With HSE06 hybrid DFT, we obtain for MoW3O12 (Pm) (+1.6% biaxial strain in the (001) plane) (remark: without LO-TO splitting) an ω_max(Γ) of 1055 cm-1.